Simulation summary

| crystal | symmetry | system | theory | remark | result |
|---|---|---|---|---|---|
| HfTiGe | P31m | - | HSE12s | - | density of states within about 0.4 eV of the Fermi level 0.441 states/eV per atom |
| Fe6CoPtNi4 | Cm | - | r2SCAN | - | density of states within about 0.4 eV of the Fermi level 0.741 states/eV per atom; spin polarisation near the Fermi level -64.14 %; largest spin moment on one atom 3.031 μB |
| La4Ni3Sb8 | Fmm2 | - | PBEsol | - | density of states within about 0.4 eV of the Fermi level 0.580 states/eV per atom |
| Zr2Pd9Zn | P4/mmm | - | mBEEF | - | density of states within about 0.4 eV of the Fermi level 0.489 states/eV per atom |
| WTiC2 | Pmm2 | neutral C vacancy defect (next to 4 Ti and 2 W), calculated in a cell of 32 atoms | r2SCAN+D3(BJ)-ATM+SOC | - | density of states within about 0.4 eV of the Fermi level 0.674 states/eV per atom |
| 9R-BaRuO3 | R-3m | - | WC | - | density of states within about 0.4 eV of the Fermi level 0.600 states/eV per atom |
| In3Bi3Se8 | R-3m | Si-for-Bi substitution, 1 of 6 replaced | PBEsol | - | density of states within about 0.4 eV of the Fermi level 0.232 states/eV per atom |
| BaSrAu4 | P6/mmm | neutral Sr antisite on the Ba site, calculated in a cell of 24 atoms | rMS-RPBEl | - | density of states within about 0.4 eV of the Fermi level 0.345 states/eV per atom |
| Hf2Ni2Si3 | P2_1/m | neutral Si vacancy defect (6-fold site), calculated in a cell of 28 atoms | PBEsol | - | density of states within about 0.4 eV of the Fermi level 0.452 states/eV per atom |
| Ni2AuSn | I4/mmm | - | r2SCAN | - | density of states within about 0.4 eV of the Fermi level 0.541 states/eV per atom |
| Ru3PtAl4 | R-3m | neutral Al-on-Ru antisite (8-fold site), 32-atom cell | HSE06 | - | density of states within about 0.4 eV of the Fermi level 0.140 states/eV per atom |
| Ta5Ti3C8 | C222 | neutral C vacancy defect (site 3 of 3), calculated in a cell of 32 atoms | r2SCAN | - | density of states within about 0.4 eV of the Fermi level 0.288 states/eV per atom |
| Nb2ZrCr | Cmmm | - | HSE06 | - | density of states within about 0.4 eV of the Fermi level 0.762 states/eV per atom |
| Mg5InY8Ga2 | P4/mmm | middle pair | LDA | - | density of states within about 0.4 eV of the Fermi level 0.828 states/eV per atom |
| Ba2CaTcO6 | I4/m | - | PBEsol | - | density of states within about 0.4 eV of the Fermi level 0.508 states/eV per atom |
| Cr3WMo2C6 | P3m1 | neutral Mo vacancy defect (site 1 of 2), calculated in a cell of 48 atoms | r2SCAN | - | density of states within about 0.4 eV of the Fermi level 0.316 states/eV per atom |
| Zr6CN | P-31c | B-for-N substitution, 1 of 4 replaced | HSE06 | - | density of states within about 0.4 eV of the Fermi level 0.684 states/eV per atom |
| Gd4PdGa12 | Im-3m | - | BEEF-vdW | - | density of states within about 0.4 eV of the Fermi level 0.390 states/eV per atom; largest spin moment on one atom 6.762 μB |
| LaPt4Ni | P6/mmm | - | HSE06 | - | density of states within about 0.4 eV of the Fermi level 0.539 states/eV per atom; shear modulus (Hill average) 76.38 GPa; Young's modulus (Hill average) 201.7 GPa; elastic constant C11 281.3 GPa; elastic constant C12 145.9 GPa; elastic constant C13 127.1 GPa |
| CoNi6Ge4 | P3m1 | neutral interstitial Ge, calculated in a cell of 33 atoms | PBEsol | doubtful: the average over energy may be far from the value at the Fermi level itself, and can even change the other way | density of states within about 0.4 eV of the Fermi level 0.545 states/eV per atom |
| HfNiP | Pnma | Y-for-Hf substitution, 1 of 8 replaced | PBEsol | - | density of states within about 0.4 eV of the Fermi level 0.486 states/eV per atom |
| TaNbW2Co12 | P3m1 | neutral W vacancy defect (site 1 of 2), calculated in a cell of 48 atoms | PBEsol | - | density of states within about 0.4 eV of the Fermi level 1.084 states/eV per atom; spin polarisation near the Fermi level -10.99 %; net spin moment of the cell 11.1 μB; largest spin moment on one atom 0.992 μB |
| V6RhPt | Pm-3 | Fe substituting for Rh, 1 in 4 | PBEsol | - | density of states within about 0.4 eV of the Fermi level 1.073 states/eV per atom |
| Sr2Au | Pnnm | neutral Sr vacancy defect, calculated in a cell of 24 atoms | HSE12s | - | density of states within about 0.4 eV of the Fermi level 0.533 states/eV per atom |